Computed values

transition-state theory on optB88-vdW//r2SCAN+rVV10 gives the reaction Hf(NMe2)4 → Hf(NMe2)3* + NMe2* (Hf(NMe2)4 = tetrakis(dimethylamido)hafnium) at a full inhibitor layer of pyridine (bound by pyridine → C5H4N* + ½ H2; 4.7 per nm²) on bare W(110) (1.48 nm² cell, gas at 10 Pa) (remark: not checked against measurements; a higher saddle may lie on the way; an unconfirmed saddle; the inhibitors move aside, over an unknown barrier; with estimated vibrations) a log10 of the rate constant of the reaction from the adsorbed state in s⁻¹ (250 °C) of -23.8.
ωB97M-V//ωB97X-D3(BJ) predicts that the gas-phase dissociation GeH2(OMe)2⁺ → GeH2(OMe) + OCH3⁺ (rearranged) (remark: not checked against measurements) has a dissociation energy at 0 K of 1.52 eV.